Task: estimate the r2SCAN meta-GGA result for As1 Mn1 Ti1 in P-62m (remark: the magnetic order is undecided).
Answer: largest local moment 3.03 μB, magnetisation μ_0M 0.20 T, modulus of the electron spin polarization P(E_F) 7 % and FM stabilisation energy against the most favourable competing order -32 meV per magnetic atom

Task: estimate the r2SCAN meta-GGA result for Ge1 P2 in P-42_1m.
Answer: magnetic moment per atom 0.00 Bohr magnetons per atom